{"compound": "Rb2ScCl5", "space_group": "P4/mmm", "method": "r2SCAN+D3(BJ)-ATM+SOC", "remark": "doubtful", "harmonic mean of the directional hole effective masses [m₀]": 1.522}